Computed values

r2SCAN predicts that monoclinic SrPb2Ti3O9 in Pm has a lattice constant a of 5.695 Å, a lattice constant b of 3.886 Å and a lattice constant c of 8.817 Å.
PBEsol predicts that O-site Cl (Cl_O) (site 1 of 3) in high-pressure delta-V2O5 (3.33% Cl doping) has a lattice constant a of 12.05 Å, a lattice constant b of 4.654 Å, a lattice constant c of 5.348 Å, a mean distance from the doped site to its 2 nearest neighbours of 2.281 Å and a change in volume per atom of 3.059 %.
r2SCAN gives cubic TaIrCu4 in F-43m a lattice constant a of 6.712 Å.
r2SCAN predicts that Mo-site Cr (CrMo) in tetragonal Ta3Mo2Rh in P4/mmm (1 in every 8 substituted) has a lattice constant a of 3.208 Å, a lattice constant c of 9.509 Å, a mean distance from the doped site to its 14 nearest neighbours of 2.931 Å and a change in volume per atom of -1.004 %.
PBEsol gives NaH3N2C2O3 in Cm a lattice constant a of 9.962 Å, a lattice constant b of 12.88 Å and a lattice constant c of 7.470 Å.
r2SCAN predicts that triclinic CdHg5Te6 in P1 has a lattice constant a of 4.653 Å, a lattice constant b of 8.042 Å and a lattice constant c of 12.28 Å.
r2SCAN gives BaOsBiO6 in P312 a lattice constant a of 5.610 Å and a lattice constant c of 5.551 Å.
r2SCAN gives tetragonal Ru3GeSi2 in P4/mmm a lattice constant a of 2.945 Å, a lattice constant c of 8.870 Å, a density of 9.325 g/cm³, a mean distance to the nearest neighbour of 2.541 Å and a shortest distance between two atoms of 2.528 Å.
r2SCAN predicts that cubic IrRhZnGa in F-43m has a lattice constant a of 5.997 Å, a density of 13.25 g/cm³, a mean distance to the nearest neighbour of 2.597 Å and a shortest distance between two atoms of 2.597 Å.
HSE06 gives Si-site Cr (CrSi) in orthorhombic BeSiN2 in Pna21 (1 in every 8 substituted) a lattice constant a of 4.995 Å, a lattice constant b of 5.753 Å, a lattice constant c of 4.670 Å, a mean distance from the doped site to its 4 nearest neighbours of 1.834 Å and a change in volume per atom of 1.297 %.
r2SCAN predicts that Si-site Al (AlSi) in orthorhombic Ta2Ni2GeSi in Pmc21 (1 in every 4 substituted) has a lattice constant a of 3.717 Å, a lattice constant b of 7.104 Å, a lattice constant c of 6.238 Å, a mean distance from the doped site to its 9 nearest neighbours of 2.549 Å and a change in volume per atom of 0.813 %.
r2SCAN predicts that monoclinic CaCr2Se4 in P2/m has a lattice constant a of 6.394 Å, a lattice constant b of 3.782 Å and a lattice constant c of 6.951 Å.
r2SCAN gives trigonal Y3NiCu2Al3 in P31m a lattice constant a of 6.973 Å and a lattice constant c of 4.011 Å.
r2SCAN predicts that Ge-site Al (AlGe) (site 1 of 3) in trigonal Sn5Ge3Si4 in P3m1 (1 in every 9 substituted) has a lattice constant a of 4.180 Å, a lattice constant c of 21.08 Å, a mean distance from the doped site to its 4 nearest neighbours of 2.571 Å and a change in volume per atom of 0.047 %.
PBEsol gives Co substituting for Fe (site 4 of 4) in Fe4PtPd2Ni3 in P4mm (12.5% Co) a lattice constant a of 2.599 Å, a lattice constant c of 18.00 Å, a mean distance from the doped site to its 12 nearest neighbours of 2.507 Å and a change in volume per atom of -0.389 %.
r2SCAN predicts that N-site O (ON) (6-fold site) in monoclinic SrN in C2/m (1 in every 16 substituted) has a lattice constant a of 13.43 Å, a lattice constant b of 3.750 Å, a lattice constant c of 6.703 Å, a mean distance from the doped site to its 6 nearest neighbours of 2.601 Å and a change in volume per atom of -1.959 %.
r2SCAN predicts that Sc-site Ti (TiSc) in tetragonal ScHf2Pt2 in P4/mbm (1 in every 6 substituted) has a lattice constant a of 7.547 Å, a lattice constant c of 3.400 Å, a mean distance from the doped site to its 14 nearest neighbours of 3.131 Å and a change in volume per atom of -0.651 %.
r2SCAN+rVV10 gives trigonal W2S2SeTe in P3m1 a lattice constant a of 3.285 Å and a lattice constant c of 26.25 Å.
r2SCAN predicts that Cu-site Li (LiCu) in tetragonal SrCu2Si2 in I4/mmm (1 in every 10 substituted) has a lattice constant a of 4.196 Å, a lattice constant c of 9.902 Å, a mean distance from the doped site to its 4 nearest neighbours of 2.548 Å and a change in volume per atom of 1.159 %.
r2SCAN gives rhombohedral Ba3Au2In7 in R-3m a lattice constant a of 6.339 Å and a lattice constant c of 29.32 Å.
r2SCAN predicts that Ga-site Cd (CdGa) in trigonal In5GaP2As4 in P3m1 (1 in every 4 substituted) has a lattice constant a of 4.226 Å, a lattice constant c of 20.78 Å, a mean distance from the doped site to its 4 nearest neighbours of 2.620 Å and a change in volume per atom of 0.611 %.
r2SCAN gives rhombohedral CdHgZn5Te7 in R3m a lattice constant a of 4.407 Å and a lattice constant c of 76.01 Å.
PBEsol gives monoclinic MnFe3Ni2 in C2/m (remark: doubtful) a lattice constant a of 6.942 Å, a lattice constant b of 7.091 Å, a lattice constant c of 5.473 Å, a density of 8.833 g/cm³, a mean distance to the nearest neighbour of 2.441 Å and a β of the conventional cell of 108.5 °.
r2SCAN gives monoclinic Hf3Pt4Si4 in C2/m a lattice constant a of 7.863 Å, a lattice constant b of 12.99 Å and a lattice constant c of 4.002 Å.